Computed values

With DFT (PBEsol), we obtain for Mo₃Mn₂ (No. 123) a ρ of 9.818 g/cm3, an average distance from each atom to its closest neighbor of 2.587 angstrom, an a-axis lattice constant of 3.027 angstrom, a c lattice constant of 14.69 angstrom and an avg. NN distance at the Mn site (8 neighbors) of 2.579 angstrom.
Calculations on Cd₃MgZn₂Se₅Te (No. 8) with HSE06 hybrid DFT yield a calculated VBM–CBM gap of 1.9 eV.
Calculations on Ca₂Y₃LuO₈ (No. 8) with MACE-MPA-0 (machine-learned potential) yield a V/N of 14 Å3/atom.
Calculations on Mn4Co3Ni (I4/mmm) with MACE-MPA-0 (machine-learned potential) yield an arithmetic mean of the Voigt and Reuss shear moduli of 92.94 GPa, an E_VRH of 236.3 GPa, a second-order elastic constant C11 of 326.3 GPa, a second-order elastic constant C12 of 54.36 GPa, a second-order elastic constant C13 of 136.4 GPa and a second-order elastic constant C33 of 241.0 GPa.
Calculations on Zr₂TaMn₃ (No. 123) (+1.6% [001] uniaxial strain) with r2SCAN meta-GGA (remark: doubtful) yield a spin polarisation of the electronic states near the Fermi level of -34.80 %.
Calculations on Lu₃Co₂Zn (No. 123) with r2SCAN meta-GGA yield a V/N of 19 Å3/atom.
Calculations on TiWCSi (R3m) (-2.4% biaxial strain in the (0001) plane) with MGGAC yield a DOS within ~0.2 eV of E_F of 0.763 states/eV per atom and a Fermi-surface average of v_F of 3.938 10⁵ m/s.
Calculations on Sc12AlSn3 (P4/mmm) with MACE-MPA-0 (machine-learned potential) yield a heat of formation of -0.4 eV per atom.
Calculations on C₄H₄Cl₂ (No. 2) (pressurized to 1.5 GPa) with GW (G₀W₀@HSE06) yield a calculated smallest valence-to-conduction band gap at the same k-point of 5.362 eV.
Calculations on SrPbMgH₆ (No. 156) (+2.4% shear deformation between [0001] and [11̄00]) with HSE06 hybrid DFT yield a calculated smallest valence-to-conduction band gap at the same k-point of 2.982 eV, a median energy of optical excitations of 5.385 eV, an E_strain of 0.506 meV atom⁻¹ and a τ_shear of 0.545 GPa.
Calculations on Zr₄Ti₂WBi (No. 38) with DFT (PBEsol) yield a DOS within ~0.2 eV of E_F of 0.894 states/eV per atom, an arithmetic mean of the Voigt and Reuss shear moduli of 32.98 GPa, an E_VRH of 90.27 GPa, an isotropic Poisson ratio (VRH) of 0.369, a polycrystalline P-wave velocity of 4.244 km/s and a v_t (polycrystal) of 1.935 km/s.
Calculations on ordered MgSe₀.₂₅S₀.₂₅Te₀.₅ (No. 40) with DFT (PBEsol) yield an orientationally averaged effective hole mass (harmonic average) of 0.474 mₑ and an energy difference ΔE with respect to the I4̄ ordered configuration of 19.70 meV atom⁻¹.
Calculations on Mg₂MoO₄ (No. 15) with r2SCAN meta-GGA yield a m_e* of 1.36 mₑ.
With r2SCAN meta-GGA, we obtain for RbLiGeF6 (P312) a m_e* of 0.69 mₑ.
Calculations on Au6InSn (P-6m2) with PET-OMAD-S (machine-learned potential) yield a frequency of the lowest Γ-point optical mode (negative values denote imaginary frequencies) of 28.54 cm-1.
With MACE-MPA-0 (machine-learned potential), we obtain for Co5NiSi6 (C2/m) an incompressibility of 249 GPa.
Calculations on CuNCO (No. 8) (+2.4% [010] uniaxial strain) with r2SCAN meta-GGA yield a maximum distance from O to its first-shell neighbors of 1.194 angstrom.
With r2SCAN+D3(BJ), we obtain for C₆H₄N₂Se (No. 14) (remark: without LO-TO splitting) a highest Γ-point phonon frequency of 3204 cm-1.
Calculations on LaLuRu₂O₆ (No. 146) with r2SCAN meta-GGA yield a ρ of 7.910 g/cm3, an average distance from each atom to its closest neighbor of 2.104 angstrom, an a-axis lattice constant of 5.433 angstrom, a c lattice constant of 15.08 angstrom and an avg. NN distance at the Lu site (6 neighbors) of 2.197 angstrom.
Calculations on Mn₂Ga₂Si (No. 164) (biaxially strained by -2% in the (0001) plane) with MGGAC yield a magnetic moment of 0.9 μB/atom.
With r2SCAN meta-GGA, we obtain for Pt2Pd3Si4 (P3m1) (on the lattice of Pt2Ni3Si4) a calculated VBM–CBM gap of 0.0 eV.
With AM05, we obtain for CaZn₂O₃ (No. 119) a heat of formation of -1.8 eV per atom.
Calculations on ordered Hg₀.₂Mg₀.₈S (No. 82) (uniaxial ε_[110] = +4.5%, ε_⊥ = 0) with r2SCAN meta-GGA yield a calculated smallest valence-to-conduction band gap at the same k-point of 2.624 eV.
With HSE06 hybrid DFT, we obtain for Cs₂NiBrCl₅ (No. 107) (biaxially strained by -1.2% in the (001) plane) a strain component in the direction normal to (001) of 1.260 %.
Calculations on Sr₂CaRuO₆ (No. 87) with MACE-MPA-0 (machine-learned potential) (remark: without LO-TO splitting) yield a highest Γ-point phonon frequency of 720 cm-1.
Calculations on γ-GeTe (Pnma) (at 4 GPa) with DFT-LDA yield a DOS within ~0.4 eV of E_F of 0.210 states/eV per atom.
Calculations on LiAg2VS3Se (Cm) with DFT (PBEsol) yield an orientationally averaged effective hole mass (harmonic average) of 0.695 mₑ, an arithmetic mean of the Voigt and Reuss shear moduli of 8.16 GPa, an E_VRH of 21.67 GPa, an isotropic Poisson ratio (VRH) of 0.328 and a polycrystalline P-wave velocity of 2.970 km/s.
Calculations on CdAl4Sb4Se (R3m) (-2.4% uniaxial strain along [11-20]) with HSE06 hybrid DFT yield a V/N of 29 Å3/atom.
With vdW-DF3-opt1, we obtain for SrPdO₃ (No. 194) a m_e* of 0.91 mₑ.
With rev-vdW-DF2, we obtain for TaW3S5Se3 (Cm) a heat of formation of -0.9 eV per atom.
Calculations on YSc₃Sb₃Te (No. 71) (ordered, space group Immm, 42% unlike pairs) with r2SCAN meta-GGA yield a ρ of 5.584 g/cm3, an average distance from each atom to its closest neighbor of 2.937 angstrom, an a-axis lattice constant of 8.442 angstrom, a b lattice parameter of 8.446 angstrom and a c lattice constant of 11.96 angstrom.
Calculations on a two-dimensional crystal of ordered GeS₁.₅Te₀.₅ (under an in-plane biaxial strain of -1.6%) with DFT (PBEsol) yield a calculated VBM–CBM gap of 0.0 eV.